{"formula": "tetragonal P42/nmc ZrO2", "case": "epitaxially strained to the (111) plane of the polar phase at 0% biaxial strain, in its own lowest-energy orientation", "xc": "r2SCAN+rVV10", "average Born effective charge of Zr [e]": 5.45, "average Born effective charge of O [e]": -2.72}